- CdHgZn2Te3Se (Cm): HSE06 maximum phonon frequency at Γ (simulation cell) 180.0 cm^-1, enthalpy of mixing ΔH_mix from the P-42m end members CdHgZn2Se4 and CdHgZn2Te4 12.52 meV/atom
- RuV5Si2 (P-4m2, #115): PET-OMAD-S (machine-learned potential) frequency of the lowest Γ-point optical mode (negative values denote imaginary frequencies) 180.2 cm^-1
- InKC2O6 (R-3, #148), -0.8% (0001) biaxial strain: PET-MAD-S 1.6 (machine-learned potential) strain energy 0.574 meV/atom, average in-plane stress (tensile positive) -0.884 GPa
- Si3C (Imm2, #44): mBEEF (remark: doubtful: it includes the strain energy of another functional's geometry) ΔEf 0.5 eV/atom
- MoNiCu (I4mm): HSE06 mean atomic volume 12 Å^3/atom
- PbHfGe2O8 (Pmmm, #47): AM05 orientationally averaged effective hole mass (harmonic average) 1.574 mₑ
- CaAs2 (Cmcm, #63): HSE06 (remark: doubtful) electronic DOS in a window of about ±0.2 eV centered on the Fermi energy 0.128 states/eV per atom
- Ga5CuHf (P4/mmm, #123): HSE06 (remark: without LO-TO splitting) highest optical phonon frequency at Γ 227 cm^-1
- AlCuPt2 (I4/mmm, #139): r2SCAN ΔEf -0.8 eV/atom
- Ni2Ta3 (I4/mmm, #139): PBEsol K0 222 GPa
- LaPd4Zn (Cmmm): HSE06 electronic DOS in a window of about ±0.2 eV centered on the Fermi energy 0.283 states/eV per atom, Voigt–Reuss–Hill shear modulus 41.54 GPa, E_VRH 111.8 GPa, Poisson's ratio νH in the Hill approximation 0.346, polycrystalline P-wave velocity 4.296 km/s, isotropic aggregate VS 2.084 km/s
- ZnBeI3Br (P1, #1): HISS+SOC (remark: doubtful: it includes the strain energy of another functional's geometry) enthalpy of mixing ΔH_mix from the I222 end members BeZnI4 and BeZnBr4 1.027 meV/atom
- Pt4IrCo (C2/m, #12): AM05 theoretical band-gap energy 0.0 eV
- WTaSe3S (Pm, #6), -1.5% (001) biaxial strain: HISS+SOC theoretical band-gap energy 0.0 eV
- Ta3N2 (R-3c, #167): LDA mean atomic volume 12 Å^3/atom
- CdMgSSe (P3m1, #156), -1% (0001) biaxial strain: r2SCAN frequency of the lowest Γ-point optical mode (negative values denote imaginary frequencies) 57.14 cm^-1, average lattice thermal conductivity at 300 K 9.581 W/m-K, lattice thermal conductivity κ⊥ (normal to c) at 300 K 10.65 W/m-K, lattice thermal conductivity parallel to c (300 K) 7.451 W/m-K, average κL at 300 K (isotopically pure) 9.928 W/m-K
- Zn4MgSeTe4 (Imm2, #44), -2.4% uniaxial strain parallel to [001]: r2SCAN lattice constant a 4.347 Å, cell length b 4.349 Å, lattice parameter c 29.77 Å, ρ 5.165 g/cm^3, average nearest-neighbor distance 2.613 Å, shortest Zn–neighbor distance in the first coordination shell 2.516 Å
- Hg4STe3 (P3m1): Stillinger-Weber (force field) Voigt–Reuss–Hill shear modulus 15.89 GPa, E_VRH 42.88 GPa, C11 70.20 GPa, C12 38.48 GPa, C13 34.12 GPa, C33 73.28 GPa
- ZnLiCsO2 (P3m1, #156): PBEsol ΔEf -1.5 eV/atom
- In5PAs2Sb2 (C2/m, #12), under +4.5% shear between [001] and [010]: PBEsol (remark: without LO-TO splitting) highest optical phonon frequency at Γ 228 cm^-1
- SnAgZn2Pd4 (P4/mmm, #123): GAM (remark: doubtful: it relaxed to a cell whose proportions differ from the given one's by over 8%) electronic DOS in a window of about ±0.2 eV centered on the Fermi energy 0.413 states/eV per atom
- PbYAgS2Se (Cmcm): PBEsol theoretical minimum direct band gap 1.396 eV
- Fe3Rh2 (I4/mmm, #139): SOGGA ΔEf 0.0 eV/atom
- SnB2O3H2 (P31m, #157): RS-DDH+SOC theoretical minimum direct band gap 5.538 eV
- Hf3C2P (P-3m1, #164): r²SCAN+D3(BJ)-ATM theoretical band-gap energy 0.0 eV
- SnHf2Sb3 (P-4m2, #115): HSE03 theoretical band-gap energy 0.0 eV
- NbGaF6 (P312), +1.6% biaxial strain in the (0001) plane, other dimensions held: PBEsol average nearest-neighbor distance 1.995 Å, shortest F–neighbor distance in the first coordination shell 1.907 Å, largest F–ligand distance in the first coordination shell 1.907 Å
- pyrite-type SiN2, -1.2% (001) biaxial strain: PBE0 theoretical minimum direct band gap 8.133 eV
- Sc4Sb3Se (Cmmm): HISS K0 77 GPa
- In2CN2O2 (P6_3/mmc, #194): r2SCAN electron band mass 0.41 mₑ
- AlVO4 (P2/c): r²SCAN+D3(BJ)-ATM electron band mass 2.01 mₑ
- strontium hexafluoroplumbate(IV) (SrPbF6) (R-3, #148): G0W0+BSE binding energy Eb of the lowest-energy direct exciton 2.029 eV, energy of the first bright exciton 5.017 eV, refractive index at 589 nm including excitonic effects 1.597